Formula & Space group & Case & Method & Remark & Result \\
\hline
wurtzite AlN & P63mc & Y on Al's site next to interstitial N, charge 0, spin 1/2, about Cs symmetry, nucleus: N with 4 Al at 1.85 to 1.91 Å, 2.72 Å from the atom with the most spin, mean of 2 alike & r2SCAN on HSE06 geometries & in a test radical the isotropic part was over 25% off the all-electron value & a$_{iso}$(¹⁴N) 2.18 MHz; ¹⁴N anisotropic hyperfine constant b (A∥ = a + 2b) 0.86 MHz \\
GaN & - & nearest-neighbor $\mathrm{P_{N}}$–$\mathrm{Li_{Ga}}$ pair, charge +1, spin 1/2, about C1 symmetry, nucleus: N with 1 P at 1.75 Å, 2 Ga at 1.99 to 2.00 Å and 1 Li at 2.00 Å, 1.75 Å from the atom with the most spin & hybrid DFT (HSE06) & this charge is never the stable one & a$_{iso}$(¹⁴N) 2.12 MHz; ¹⁴N anisotropic hyperfine constant b (A∥ = a + 2b) 3.62 MHz; ¹⁴N NQCC 3.04 MHz; electric field gradient asymmetry parameter 0.26; ∫(ρ↑ − ρ↓) dV over the atom's Voronoi cell 0.063 electrons; PAW-sphere s spin population of the atom 0.001 electrons \\